DFT results

Compound, Space group, Method, Result
YNi4B4, "P42/n, tetragonal", r²SCAN, formation energy -0.44 eV per atom
PtSi2As2, "Cc, monoclinic", r²SCAN+rVV10, density 7.32 g/cm³; energy above competing phases 2 meV/atom; cohesive energy 4.76 eV/atom; states at Fermi level 0.01 per eV per atom
La2AsTe, "P63/mmc, hexagonal", r²SCAN, volume 32.2 Å³ per atom
RbFeO2, Fd-3m, r²SCAN+U, density 3.78 g/cm³; energy above competing phases 85 meV/atom